Calculated properties

We ran PET-OMAD-S (machine-learned potential) on trigonal Hf2ZrC2N (space group P-3m1, no. 164) and found that its GH is 163.2 GPa, its VRH Young's modulus is 397.9 GPa, its C11 is 446.6 GPa, its C12 is 124.3 GPa, its C13 is 140.9 GPa and its C33 is 419.0 GPa.
We ran PET-OMAD-S (machine-learned potential) on zinc-blende ZnS (space group F-43m, no. 216) and found that its GH is 33.33 GPa, its VRH Young's modulus is 87.21 GPa, its C11 is 102.4 GPa, its C12 is 62.40 GPa, its C44 is 46.96 GPa and its ν (Hill average) is 0.308. In the lab, it shows a shear modulus of 33 GPa (cubic, polycrystal, 293 K), a Young's modulus of 74.5 GPa (Cleartran grade), a C11 of 104.62 GPa (cubic, single crystal, 298 K, constant E), a C12 of 65.3 GPa (zincblende, 300 K), a C44 of 43.6 GPa (cubic, single crystal) and a Poisson's ratio of 0.29 (sphalerite, CVD material).
We ran GFN1-xTB (tight binding) on Ge3C (space group P-4m2) and found that its GH is 46.67 GPa, its VRH Young's modulus is 120.4 GPa, its C11 is 162.9 GPa, its C12 is 57.79 GPa, its C13 is 66.83 GPa and its C33 is 152.1 GPa.
We ran PBEsol on tetragonal ordered Ga0.5Al0.5P (space group P-4m2, no. 115) and found that its GH is 49.18 GPa, its VRH Young's modulus is 123.9 GPa, its C11 is 160.9 GPa, its C12 is 33.61 GPa and its C13 is 63.24 GPa.
We ran PBEsol on rock-salt lead selenide (space group Fm-3m, no. 225) and found that its GH is 30.10 GPa, its VRH Young's modulus is 76.12 GPa, its C11 is 138.5 GPa, its C12 is 11.60 GPa, its C44 is 17.31 GPa and its ν (Hill average) is 0.265. Experiment gives it a shear modulus of 25.4 GPa, a Young's modulus of 65.2 GPa (300 K, from measured sound speeds, ultrasonic pulse-echo), a C11 of 123.7 GPa (rock salt, 298 K), a C12 of 19.3 GPa (rock salt, 298 K), a C44 of 15.9 GPa (rock salt, 298 K) and a Poisson's ratio of 0.27 (polycrystal).
When cubic diruthenium phosphide (space group Fm-3m, no. 225) is calculated with PET-OMAD-S (machine-learned potential), the GH is 62.70 GPa, the VRH Young's modulus is 172.3 GPa, the C11 is 446.6 GPa, the C12 is 118.6 GPa, the C44 is 28.58 GPa and the ν (Hill average) is 0.374.
We ran PET-OMat-S (machine-learned potential) on AlWC2 (space group P-6m2) and found that its GH is 85.82 GPa, its VRH Young's modulus is 228.2 GPa, its ν (Hill average) is 0.330, its vL (polycrystal) is 6.374 km/s, its shear sound speed (polycrystalline) is 3.213 km/s and its Debye temperature ΘD from the average sound velocity is 472.1 K.
When InAlN2 (space group R-3m) (+1% biaxial strain in the (0001) plane) is calculated with PBEsol, the GH is 127.2 GPa, the VRH Young's modulus is 314.9 GPa, the C11 is 381.4 GPa, the C12 is 122.1 GPa and the C13 is 86.54 GPa.
When MgZnSe2 (space group P3m1) is calculated with SevenNet-l3i5 (machine-learned potential), the GH is 17.06 GPa, the VRH Young's modulus is 45.79 GPa, the C11 is 70.74 GPa, the C12 is 38.31 GPa, the C13 is 32.37 GPa and the C33 is 88.30 GPa.
We ran PBEsol on antifluorite sodium sulfide (space group Fm-3m, no. 225) (under 3 GPa pressure) and found that its GH is 19.89 GPa, its VRH Young's modulus is 51.52 GPa, its C11 is 68.03 GPa, its C12 is 28.88 GPa and its C44 is 20.10 GPa. Experimentally, Na2S (antifluorite, Fm-3m) at ambient pressure has a C11 of 81.4 GPa, a C12 of 33.4 GPa and a C44 of 21.3 GPa.
We ran PET-OMAD-S (machine-learned potential) on Cd3SnS4 (space group P4/mmm) and found that its GH is 31.38 GPa, its VRH Young's modulus is 82.18 GPa, its C11 is 108.4 GPa, its C12 is 60.21 GPa, its C13 is 43.44 GPa and its C33 is 135.7 GPa.
We ran PET-OMAD-S (machine-learned potential) on rock-salt TaC (space group Fm-3m) (at 7.5 GPa) and found that its GH is 163.8 GPa, its VRH Young's modulus is 422.7 GPa, its C11 is 730.8 GPa, its C12 is 139.1 GPa, its C44 is 107.8 GPa and its ν (Hill average) is 0.290. Experiment gives TaC (B1, Fm-3m) at ambient pressure a C11 of 595 GPa (single crystal, ultrasonics), a C12 of 150 GPa (single crystal, neutron data) and a C44 of 153 GPa (single crystal, ultrasonics). Experiment gives TaC (Fm-3m) at ambient pressure a shear modulus of 221 GPa and a Young's modulus of 560 GPa. Experiment gives TaC (face centered cubic, Fm-3m) at ambient pressure a Poisson's ratio of 0.24.
When rock-salt LaAs (space group Fm-3m) is calculated with PBEsol, the GH is 42.18 GPa, the VRH Young's modulus is 105.7 GPa, the C11 is 169.1 GPa, the C12 is 22.29 GPa, the C44 is 28.60 GPa and the ν (Hill average) is 0.253.
When B2 cobalt aluminide is calculated with PET-OMAD-S (machine-learned potential), the GH is 114.3 GPa, the VRH Young's modulus is 283.0 GPa, the C11 is 287.0 GPa, the C12 is 126.5 GPa, the C44 is 144.9 GPa and the highest zone-center phonon frequency of the computed cell is 391.4 cm-1. When it is measured, the Young's modulus is 300 GPa (B2, 250 K).
When Cd4SeS3 (space group Cm) is calculated with PET-OMAD-S (machine-learned potential), the GH is 16.07 GPa, the VRH Young's modulus is 44.13 GPa, the highest zone-center phonon frequency of the computed cell is 286.9 cm-1, the energy of mixing ΔE_mix (reference states: CdSe and CdS, both in space group P63mc) is 4.612 meV per atom, the ν (Hill average) is 0.373 and the vL (polycrystal) is 3.956 km/s.
When rhombohedral scandium yttrium aluminum nitride ScYAl2N4 (space group R3m, no. 160) is calculated with PBEsol, the GH is 135.1 GPa, the VRH Young's modulus is 334.4 GPa, the C11 is 394.7 GPa, the C12 is 133.9 GPa and the C13 is 93.37 GPa.